Calculated properties

formula & space group & system & method & remark & result \\
\hline
CH$_{3}$CH(CH$_{3}$)NCHCHNC(CH$_{2}$)CH$_{3}$ adsorbed on the (010) surface of NiSi with mixed Ni/Si termination (lattice parameters b < a < c) & - & - & rev-vdW-DF2 & - & closest C(ads)–Si(surf) contact 2.01 Å; closest N(ads)–Si(surf) contact 1.88 Å; closest N(ads)–Ni(surf) contact 2.01 Å; d$_{max}$(C-C) within the adsorbate 1.53 Å; r$_{max}$(C–N), adsorbate-internal bonds 1.49 Å \\
cubic boron arsenide & F-43m & point defect $\mathrm{Ti_{B}}$, charge -1, 2 unpaired electrons, Ti relaxed off the site, like an interstitial beside a vacancy, no free-carrier scattering, 1e20 defects/cm³ & r²SCAN + T-matrix and Boltzmann transport & this method missed its lab check on dopants that give free carriers; leaves out scattering by the defect's spin or reorientation & average phonon-defect scattering rate at 1.5 THz due to force-constant changes only 1.0 ns⁻¹; average phonon-defect scattering rate at 2 THz due to force-constant changes only 4.4 ns⁻¹; average phonon-defect scattering rate at 3 THz due to force-constant changes only 110 ns⁻¹; average phonon-defect scattering rate at 4 THz due to force-constant changes only 120 ns⁻¹; average phonon-defect scattering rate at 6 THz due to force-constant changes only 150 ns⁻¹; average phonon-defect scattering rate at 8 THz due to force-constant changes only 130 ns⁻¹ \\